Calculated properties

Task: estimate the r2SCAN+U+rVV10 result for Ti3ICl7 (Cm).
Answer: energy above the ground-state hull 21 meV/atom, density 3.03 g/cm3 and formation enthalpy with spin-orbit coupling -1.754 eV/atom

Task: estimate the r²SCAN result for a (110)-oriented surface of Zr13S24 (#2) (Zr-terminated, with 12 S beneath).
Answer: vacuum work function 4.18 eV

Q: What does r2SCAN with HSE06 band edges give for a Ge_In center in c-In2O3 (8a site at x = 0, y = 0, z = 0, growth conditions giving the lowest defect formation energy) (remark: further charges may be stable)?
A: The formation energy in the +1 charge state with the Fermi level at the valence band maximum is -2.59 eV and the formation energy in the 0 charge state with the Fermi level at the valence band maximum is -0.02 eV.

Task: estimate the r²SCAN result for a random solid solution of LuGdO3 (#206).
Answer: average Lu–O nearest-neighbor distance 2.25 Å and average Gd–O nearest-neighbor distance 2.31 Å

Q: What does r²SCAN give for a (010)-oriented surface of gamma-Y2Si2O7 (#14) (O-terminated, with O and Y beneath)?
A: The calculated E_gap at the surface is 4.82 eV.

Task: estimate the r2SCAN+rVV10 result for the (10-1) surface of Sc3Bi2Te (C2/m) (ending in Sc3Bi2Te over Sc3Bi2Te).
Answer: Sc surface-atom displacement along the outward normal, referenced to the slab center -0.24 Å, Bi surface-atom displacement along the outward normal, referenced to the slab center 0.25 Å and Te surface-atom displacement along the outward normal, referenced to the slab center 0.12 Å

Q: What does r²SCAN give for the (100) surface of Mg4RhPd (P4/mmm) (ending in half a plane of Mg2Rh over Mg2Pd)?
A: The Mg surface-atom displacement along the outward normal, referenced to the slab center is 0.17 Å and the Rh surface-atom displacement along the outward normal, referenced to the slab center is -0.31 Å.

Q: What does r2SCAN+rVV10 give for C12H14CuN4O4 (#4)?
A: The interlayer distance in the bulk crystal is 5.84 Å and the nearest atom-pair distance across the interlayer gap is 2.10 Å.

Q: What does r2SCAN with HSE06 band edges give for a Se_P center in RhSbP (#14) (remark: further charges may be stable)?
A: The (0/+) defect level above the top of the valence band is 0.61 eV and the (0/+) defect level below the bottom of the conduction band is 0.12 eV.

Task: estimate the HSE06 result for a nearest-neighbor Te_P–v_P pair in GaP (remark: Te_P–v_P can rearrange into a lower defect; v_P can rearrange into a lower defect).
Answer: binding energy Eb (Te_P[+] + v_P[+] → (Te_P–v_P)[2+], energy released on pairing) 0.14 eV and binding energy Eb (Te_P[+] + v_P[-] → (Te_P–v_P)[0], energy released on pairing) 0.83 eV

Task: estimate the HSE06 result for a (132)-oriented surface of Cd4BeS5 (#82) (S-terminated, with Cd4BeS3 beneath, from the bulk band edges).
Answer: E_vac − E_VBM 6.73 eV

Q: What does r2SCAN+rVV10 give for a random alloy of Sb2S1.125Se1.875 (Pnma)?
A: The volume is 26.8 Å³/atom.

Q: What does r²SCAN give for the (11-1) surface of LaCuS2 (P21/c) (ending in S over Cu)?
A: The γ_surf is 0.47 J/m².

Task: estimate the r2SCAN+rVV10 with HSE06 band edges result for a v_Nb center in GeNb2Te4 (#14) (on the 4e position, fractional coordinates 0.14, 0.71, 0.75) (remark: further charges may be stable).
Answer: (-/0) defect level above the top of the valence band 0.03 eV and (-/0) defect level below the bottom of the conduction band 0.21 eV

Q: What does r2SCAN+rVV10 with HSE06 band edges give for N on O's site in Sr3GeO (Pnma) (remark: Its formation energy is below zero at every Fermi level, so either the crystal takes up this defect in bulk, or a competing phase that would limit it isn't listed)?
A: The (-/0) defect level above the top of the valence band is 0.01 eV and the (-/0) defect level below the bottom of the conduction band is 0.73 eV.

Q: What does r²SCAN give for the (10-10) surface of HoCuSi (P63/mmc) (ending in half a plane of Ho over CuSi)?
A: The vacuum work function is 2.33 eV.